Computed values

Compound & Case & Method & Remark & Result \\
\hline
polar o-Hf0.5Zr0.5O2 with 6.25% of the cations replaced by Ge & (111) film, +2% biaxial strain, Hf15Zr15Ge2O64 SQS cell, homogeneous polarization switching via Pbcm with O crossing the cation planes & r2SCAN & not checked against measurements & switching barrier 212.6 meV per formula unit; energy of the reversed state relative to the start, with the dopants left in place 4.9 meV per formula unit; spontaneous polarization (half the charge switched along c) 86.6 μC/cm² \\
Ni-substituted polar orthorhombic HfO2 with Ni on 3.12% of cation sites and 1.56% of the O sites vacant to compensate it & fully relaxed, one Hf31NiO63 SQS, uniform shift-across (SA) switching path through Pbcm, O passing through the cation planes & PBEsol & not checked against measurements & switching barrier 167.1 meV per formula unit; energy of the reversed state relative to the start, with the dopants left in place 0.0 meV per formula unit; spontaneous polarization (half the charge switched along c) 67.4 μC/cm² \\
polar orthorhombic (Pca21) ZrO2 & (111) film at +2% biaxial strain, uniform polarization reversal through the tetragonal structure & r2SCAN & not checked against measurements & switching barrier 27.6 meV per formula unit; spontaneous polarization (half the charge switched along c) 45.0 μC/cm² \\
polar o-Hf0.5Zr0.5O2 with 3.12% of the cations replaced by Ce & zero stress, single Zr16Hf15CeO64 SQS cell, homogeneous polarization switching with polar and spacer layers interchanged & r²SCAN+rVV10 & not checked against measurements; another path to the same state is lower & switching barrier 93.5 meV per formula unit \\
(Mg, Si)-codoped w-AlN with Mg on 25% and Si on 25% of cation sites & zero stress, single Al24Mg12Si12N48 SQS, lowest-energy unconstrained switching path found, 48 f.u. reversed & r2SCAN & not checked against measurements & switching barrier 91.7 meV per formula unit \\
polar orthorhombic HfO2 (space group Pca2_1) with 3.12% of the cations replaced by Y and 3.12% by Ta & zero stress, single Hf30YTaO64 SQS cell, homogeneous polarization switching with polar and spacer layers interchanged & PBEsol & not checked against measurements; another path to the same state is lower & switching barrier 83.7 meV per formula unit \\
w-ZnO:Mg with Mg at 50% of cation sites & (0001) layer under equibiaxial strain of 0%, one Zn24Mg24O48 special quasi-random cell, domain-wall-free polarity inversion through the h-BN-like layered structure & r2SCAN & not checked against measurements & switching barrier 177.3 meV per formula unit; energy of the reversed state relative to the start, with the dopants left in place 0.0 meV per formula unit \\
polar o-ZrO2 with 6.25% of the cations replaced by Si & (111) film, -1% biaxial strain, Zr30Si2O64 SQS cell, homogeneous polarization switching via Pbcm with O crossing the cation planes & r²SCAN+rVV10 & not checked against measurements & switching barrier 147.6 meV per formula unit; energy of the reversed state relative to the start, with the dopants left in place -4.5 meV per formula unit; spontaneous polarization (half the charge switched along c) 79.2 μC/cm²; spontaneous polarization (normal to the film) 46.9 μC/cm² \\
polar orthorhombic (Pca21) HfO2 with N on 6.25% of the anion sites and compensating vacancies on 3.12% of the O sites & stress-free, Hf32O58N4 cell, lowest unconstrained path found for polarization reversal in 32 formula units & LDA & not checked against measurements & switching barrier 26.3 meV per formula unit \\
w-GaN:La with La at 16.7% of cation sites & (0001) layer under equibiaxial strain of +1%, one Ga40La8N48 special quasi-random cell, domain-wall-free polarity inversion through the h-BN-like layered structure & LDA & not checked against measurements & switching barrier 418.7 meV per formula unit; energy of the reversed state relative to the start, with the dopants left in place 8.7 meV per formula unit; spontaneous polarization (half the charge switched along c) 117.9 μC/cm² \\
polar orthorhombic (Pca21) Hf0.5Zr0.5O2 with Ti on 6.25% of the cation sites & (111) film at -2% biaxial strain, one quasi-random Hf15Zr15Ti2O64 cell, lowest unconstrained path found for polarization reversal in 32 formula units & LDA & not checked against measurements & switching barrier 25.3 meV per formula unit \\
wurtzite AlN with Li on 4.17% of the cation sites and V on 4.17% of the cation sites & stress-free, one quasi-random Al44Li2V2N48 cell, uniform polarization reversal through the layered hexagonal structure & r2SCAN & not checked against measurements & switching barrier 176.8 meV per formula unit; energy of the reversed state relative to the start, with the dopants left in place 5.0 meV per formula unit; spontaneous polarization (half the charge switched along c) 133.6 μC/cm² \\
polar orthorhombic ZrO2 (space group Pca2_1) with 3.12% of the cations replaced by Ga and 3.12% by Ta & zero stress, single Zr30GaTaO64 SQS, lowest-energy unconstrained switching path found, 32 f.u. reversed & PBEsol & not checked against measurements & switching barrier 22.4 meV per formula unit \\
Sc-substituted polar orthorhombic ZrO2 with Sc on 6.25% of cation sites and 1.56% of the O sites vacant to compensate it & (001) film, -1% biaxial strain, Zr30Sc2O63 SQS cell, homogeneous polarization switching via Pbcm with O crossing the cation planes & HSE06 on r²SCAN+rVV10 geometries & not checked against measurements & switching barrier 159.4 meV per formula unit \\
wurtzite Al0.75Sc0.25N co-doped with Hf on 8.33% of cation sites and C on 8.33% of anion sites & zero stress, single Al32Sc12Hf4C4N44 SQS, lowest-energy unconstrained switching path found, 48 f.u. reversed & r²SCAN+rVV10 & not checked against measurements & switching barrier 62.0 meV per formula unit \\
Hf0.5Zr0.5O2 (polar orthorhombic, No. 29) doped with Nb on 12.5% of cation sites and N on 6.25% of anion sites & fully relaxed, one Hf14Zr14Nb4O60N4 SQS, uniform shift-across (SA) switching path through Pbcm, O passing through the cation planes & r²SCAN+rVV10 & not checked against measurements & switching barrier 130.3 meV per formula unit; energy of the reversed state relative to the start, with the dopants left in place 7.4 meV per formula unit; spontaneous polarization (half the charge switched along c) 66.7 μC/cm² \\
polar orthorhombic ZrO2 (space group Pca2_1) with 6.25% of the cations replaced by Sc and 6.25% by Ta & zero stress, single Zr28Sc2Ta2O64 SQS, lowest-energy unconstrained switching path found, 32 f.u. reversed & r2SCAN & not checked against measurements & switching barrier 40.0 meV per formula unit \\
Ca-substituted polar orthorhombic HfO2 with Ca on 3.12% of cation sites and 1.56% of the O sites vacant to compensate it & Hf31CaO63 SQS (one configuration), (001) film strained biaxially by -2%, collective polarization reversal, o-t-o path & r²SCAN+rVV10 & not checked against measurements & switching barrier 69.6 meV per formula unit; energy of the reversed state relative to the start, with the dopants left in place 22.0 meV per formula unit; spontaneous polarization (half the charge switched along c) 55.2 μC/cm² \\
w-AlN:Dy with Dy at 33.3% of cation sites & zero stress, single Al32Dy16N48 SQS, lowest-energy unconstrained switching path found, 48 f.u. reversed & HSE06 on r²SCAN+rVV10 geometries & not checked against measurements & switching barrier 21.9 meV per formula unit \\
w-GaN:Sc with Sc at 8.33% of cation sites & (0001) layer under equibiaxial strain of -3%, one Ga44Sc4N48 special quasi-random cell, domain-wall-free polarity inversion through the h-BN-like layered structure & r2SCAN & not checked against measurements & switching barrier 630.7 meV per formula unit; energy of the reversed state relative to the start, with the dopants left in place -0.1 meV per formula unit \\
Sr-substituted polar orthorhombic ZrO2 with Sr on 3.12% of cation sites and 1.56% of the O sites vacant to compensate it & (001) film, +2% biaxial strain, Zr31SrO63 SQS cell, homogeneous polarization switching via Pbcm with O crossing the cation planes & HSE06 on r²SCAN+rVV10 geometries & not checked against measurements & switching barrier 174.5 meV per formula unit \\
(Mg, Hf)-codoped w-GaN with Mg on 12.5% and Hf on 12.5% of cation sites & zero stress, single Ga36Mg6Hf6N48 SQS, lowest-energy unconstrained switching path found, 48 f.u. reversed & r²SCAN+rVV10 & not checked against measurements & switching barrier 89.1 meV per formula unit \\
Er-substituted polar orthorhombic HfO2 with Er on 6.25% of cation sites and 1.56% of the O sites vacant to compensate it & zero stress, single Hf30Er2O63 SQS, homogeneous polarization switching via the tetragonal phase & HSE06 on r²SCAN+rVV10 geometries & not checked against measurements; the tetragonal structure is distorted & switching barrier 61.3 meV per formula unit \\
polar orthorhombic (space group No. 29) ZrO2 co-substituted with Al (3.12% of cation sites) and Gd (3.12% of cation sites) plus compensating O-site vacancies (1.56% of O sites) & fully relaxed, one Zr30AlGdO63 SQS, uniform shift-across (SA) switching path through Pbcm, O passing through the cation planes & r²SCAN+rVV10 & not checked against measurements & switching barrier 115.7 meV per formula unit; energy of the reversed state relative to the start, with the dopants left in place -0.3 meV per formula unit; spontaneous polarization (half the charge switched along c) 69.9 μC/cm² \\
polar orthorhombic (Pca21) Hf0.5Zr0.5O2 with Nb on 6.25% of the cation sites and N on 3.12% of the anion sites & stress-free, one quasi-random Hf15Zr15Nb2O62N2 cell, uniform polarization reversal with oxygen crossing the cation planes, through Pbcm & r²SCAN+rVV10 & not checked against measurements & switching barrier 145.1 meV per formula unit; energy of the reversed state relative to the start, with the dopants left in place 8.6 meV per formula unit; spontaneous polarization (half the charge switched along c) 67.0 μC/cm² \\
w-AlN:Sc with Sc at 29.2% of cation sites & zero stress, single Al34Sc14N48 SQS, lowest-energy unconstrained switching path found, 48 f.u. reversed & r2SCAN & not checked against measurements & switching barrier 67.8 meV per formula unit \\
wurtzite Al0.67Sc0.33N co-doped with Ca on 2.08% of cation sites and O on 2.08% of anion sites & cell relaxed to zero stress, single Al31Sc16CaN47O SQS, all units switched together via the layered hexagonal phase & r²SCAN+rVV10 & not checked against measurements & switching barrier 84.9 meV per formula unit; energy of the reversed state relative to the start, with the dopants left in place 6.6 meV per formula unit; spontaneous polarization (half the charge switched along c) 107.0 μC/cm² \\
Cd-substituted polar orthorhombic ZrO2 with Cd on 6.25% of cation sites and 3.12% of the O sites vacant to compensate it & zero stress, single Zr30Cd2O62 SQS cell, homogeneous polarization switching with polar and spacer layers interchanged & HSE06 on r²SCAN+rVV10 geometries & not checked against measurements & switching barrier 46.8 meV per formula unit \\
wurtzite AlN with La on 16.7% of the cation sites & (0001) film at +1% biaxial strain, one quasi-random Al40La8N48 cell, lowest unconstrained path found for polarization reversal in 48 formula units & HSE06 on r²SCAN+rVV10 geometries & not checked against measurements & switching barrier 42.7 meV per formula unit \\
w-ZnO:Sr with Sr at 33.3% of cation sites & cell relaxed to zero stress, single Zn32Sr16O48 SQS, all units switched together via the layered hexagonal phase & HSE06 on r²SCAN+rVV10 geometries & not checked against measurements & switching barrier 127.7 meV per formula unit \\
(Zn, Si)-codoped w-AlN with Zn on 25% and Si on 25% of cation sites & cell relaxed to zero stress, single Al24Zn12Si12N48 SQS, all units switched together via the layered hexagonal phase & PBEsol & not checked against measurements & switching barrier 349.6 meV per formula unit; energy of the reversed state relative to the start, with the dopants left in place 9.6 meV per formula unit; spontaneous polarization (half the charge switched along c) 139.1 μC/cm² \\
polar orthorhombic (space group No. 29) HfO2 co-substituted with La (3.12% of cation sites) and Gd (3.12% of cation sites) plus compensating O-site vacancies (1.56% of O sites) & zero stress, single Hf30LaGdO63 SQS cell, homogeneous polarization switching with polar and spacer layers interchanged & HSE06 on r²SCAN+rVV10 geometries & not checked against measurements; may be too low, as this method's own top may lie elsewhere; another path to the same state is lower & switching barrier 47.2 meV per formula unit \\